Computed values

| compound | symmetry | theory | remark | energy relative to the composition-weighted average of Ge₃Si₃N₈ and Ge₃Sn₃N₈ in their P6̄ forms [meV/atom] |
|---|---|---|---|---|
| Ge₃Sn₂SiN₈ | Pm | HSE | doubtful: it includes the strain energy of another functional's geometry | 56.51 |
| Ge₃SnSi₂N₈ | Pm | DFT-LDA | doubtful: the cell and its end members may not have kept one structure | 52.18 |